Task: estimate the DFT (LDA) result for perovskite (BaZrO3)_8 containing 1 substitutional Cd at Ba positions (zero stress, Pm, pseudocubic a ≤ b ≤ c, monodomain, 0 K, clamped) (remark: the same calculation in r2SCAN+rVV10 missed its lab check; the cell is polar, so this may be a frozen ferroelectric's response).
Answer: average total (electronic + ionic) dielectric constant 37.6, static dielectric constant along a 39.1, static relative permittivity along the b axis 38.3 and static permittivity parallel to the c axis 35.4

Task: estimate the TASK result for an O vacancy near the interface of amorphous La2O3 on amorphous SiO2 (1.6 Å into the amorphous SiO2 from interface 1, at a site bonded to 2 Si) (remark: one site in one model; a metastable level in HSE06; a nearby site is lower; a lower state of another sort isn't counted; the same calculation in HSE06 missed its lab check).
Answer: (+1/0) charge transition level above the VBM of amorphous La2O3 0.32 eV

Task: estimate the rev-vdW-DF2 result for As_Ti in Ti5Si3(0001) (Si/Ti-terminated, site depth 5.1 Å) (optimized geometry has As off its nominal site).
Answer: height h of As above the top atoms of the bare surface -4.10 Å, off-site relaxation distance of arsenic 1.70 Å, shortest As–Ti distance 2.46 Å, shortest As–Si distance 2.83 Å, Bader charge on As -1.11 e and maximum host-atom displacement 0.36 Å

Task: estimate the PBEsol on r2SCAN geometries result for the recoil ejection of Ru from the surface of initially adsorbate-free Ru(0001) slab with O added at an areal density of 7.9 nm⁻² (0 K, 0.76 nm² cell, Ru kicked outward along the normal, 9 Ru-Ru and 2 Ru-O bonds to the surface, 1.16 Å below the topmost atom) (remark: the same calculation in r2SCAN missed its lab check on differences between elements' cohesive energies).
Answer: frozen-geometry removal energy E_rem of neutral Ru 10.60 eV

Task: estimate the RPBE result for CuI (F-43m) ((111)[1-10] shear loading, all other σij = 0).
Answer: Cauchy shear stress at 1.4% shear strain 0.14 GPa, Cauchy shear stress at 3.5% shear strain 0.36 GPa, Cauchy shear stress at 7% shear strain 0.71 GPa, Cauchy shear stress at 10.5% shear strain 1.04 GPa, Cauchy shear stress at 14% shear strain 1.35 GPa and Cauchy shear stress at 17.5% shear strain 1.63 GPa

Task: estimate the r2SCAN on r2SCAN+rVV10 geometries result for an N atom (bonded to 2 H and C, and to Al of the surface) of intact adsorbed aniline on bare, unpassivated amorphous Al2O3 (0.90 nm⁻² coverage) (remark: one small patch, and a learned potential made the glass).
Answer: Bader effective charge of nitrogen in the ground state -1.31 e, Q_Bader of N (final state, incl. core-hole charge) -1.32 e and increase in the adsorbate's Bader electron population with the core hole (an overestimate of the charge transfer) 0.11

Task: estimate the PBEsol on HSE06 geometries result for a lithium–zinc defect pair (Li_Al–Zn_Al) in AlN (charge -1, spin 1, about Cs symmetry, nucleus: N with 2 Al at 1.86 Å, 1 Zn at 1.98 Å and 1 Li at 2.15 Å, 3.49 Å from the atom with the most spin).
Answer: isotropic hyperfine parameter A_iso of ¹⁴N 7.38 MHz, ¹⁴N anisotropic hyperfine constant b (A∥ = a + 2b) 12.0 MHz, e²Qq/h (¹⁴N) 3.66 MHz and local spin population from Voronoi analysis 0.600 electrons

Q: What does r2SCAN+rVV10 give for the reaction Ge-H* + SiH(NMe2)3 → Ge-SiH(NMe2)2* + HNMe2 (ligand exchange on a hydrogen-ended surface) on dimerized Ge(100)-(2×1), θ(H) = 1 ML, one H on every dimer atom (cell cross-section 1.28 nm² parallel to the surface) (remark: not checked against measurements; includes a rearrangement after desorption)?
A: The desorption energy of the gaseous product is -0.06 eV.

Task: estimate the LAK on r2SCAN geometries result for an O atom (bonded to 5 In; 3.20 Å from the defect) at an O vacancy (charge +2; the missing O was bonded to 3 In and 2 Zn; nearest metals In at 2.3 Å, Zn at 2.5 Å, In at 2.5 Å, Zn at 2.5 Å and In at 2.6 Å) in non-crystalline In–Ga–Zn oxide with [In]:[Ga]:[Zn] = 4:1:1 (remark: such values missed their lab check; a learned potential made the glass; includes a lasting rearrangement of the glass).
Answer: C_Q(¹⁷O) 2.46 MHz

Task: estimate the optB88-vdW//rev-vdW-DF2 result for the reaction SiCl2OC(CH3)(CHC(CH3)(O))* → SiClOC(CH3)(CHC(CH3)(O))* + Cl* on Co/Si-terminated CoSi2(110) (remark: the same calculation in rev-vdW-DF2 missed its lab check).
Answer: activation energy from the adsorbed reactant 0.22 eV

Task: estimate the HSE06 on r2SCAN geometries result for heavily tellurium-doped GaP (F-43m, 1.5×10²¹ dopant atoms/cm³ on 6.25% of the phosphorus sites) (neutral dopants on a regular lattice, r2SCAN cell of the dopant-free crystal, SOC off) (remark: not checked against measurements).
Answer: EF relative to the CB edge (undoped host, rigid bands, equal number of added electrons) 0.336 eV and Fermi-level density of states N(EF) for the same number of electrons in rigid host bands 8.9e+21 per eV per cm³

Q: What does DFT (r2SCAN) give for a hydroxyl's H at interstitial H (charge +1) in amorphous ternary oxide containing indium and gallium in a mole ratio of 2 to 1 (remark: such values missed their lab check, which had only other elements; a learned potential made the glass; some sites include a lasting rearrangement of the glass)?
A: The mean ²H abs(C_Q), 11 sites whose O is bonded to 3 In is 0.210 MHz, the mean magnitude of the ²H quadrupolar coupling constant C_Q over the 3 sites whose O is bonded to 1 In and 1 Ga is 0.215 MHz and the mean magnitude of the ²H quadrupolar coupling constant C_Q over the 7 sites whose O is bonded to 1 In and 2 Ga is 0.206 MHz.

Q: What does DFT-PBEsol give for the band of the Hf-F stretch of F bonded to Hf and W (mixed with the symmetric Hf-O stretch of OH bonded to two Hf; the higher in wavenumber of 2 such; 2 modes per cell) at the reacting site after the step O-H* + WF6 → O-WF5* + HF on hydroxylated m-HfO2(-111) surface (OH coverage: 2.3 nm⁻² terminal, 2.3 nm⁻² bridging) (cell covering 1.3 square nanometres) (remark: such values missed their lab check in r2SCAN+rVV10; other bonds also changed, which the equation doesn't show; the product may have lower forms; less sure, as it couples to atoms that were held)?
A: The intensity-weighted average harmonic wavenumber is 482 1/cm.

Q: What does harmonic transition-state theory on optB88-vdW//rev-vdW-DF2 give for Mo(CO)5* → Mo(CO)4* + CO* on the Mo/Si-terminated tetragonal MoSi2(110) surface (remark: the same calculation in rev-vdW-DF2 missed its lab check on barriers; a pose with a barely broken bond is lower; the barrier may be far too high, as the path may not begin at the reactant's lowest pose; no saddle, as the path falls straight to the products)?
A: The log10 of the forward rate constant in s⁻¹ at 200 °C is 11.3, the log10 of the forward rate constant in s⁻¹ at 300 °C is 11.8 and the log10 of the forward rate constant in s⁻¹ at 400 °C is 12.1.

Task: estimate the ωB97M-V/SMD//B3LYP-D4 result for the aqueous cleavage of the In-P bond of In(OH)2(H2O)-PH2 (a cluster model of InP) by HF (4 further explicit waters, etchant at 1 mol/L, a path on which the metal first binds the new group) (remark: this method missed its lab check; includes the metal's uptake of water; the metal may hold too few waters).
Answer: free energy of the product complex with respect to the isolated reactants at 25 °C -9.6 kJ/mol

Q: What does RPBE on rescaled r2SCAN geometries give for bromine in an interstitial position in AlCo (Pm-3m) (most favorable position, Br surrounded by 4 Co and 2 Al atoms, supplied by HBr decomposition with H2 evolution) (remark: not checked against measurements; run without spin, though r2SCAN would give the crystal moments; the small cell strains the interstitial, raising its energy)?
A: The solution energy E_sol excluding zero-point energy is 9.95 eV and the solution energy with zero-point vibrational energy (ZPVE) evaluated at the r2SCAN level is 9.97 eV.